formula & method & remark & migration barrier of the Ta vacancy [eV] & migration barrier of the Ta self-interstitial [eV] \\
\hline
Ta self-diffusion in bulk bcc Ta & DFT-PBEsol & the same calculation in r2SCAN missed its lab check & 0.75 & 0.00 \\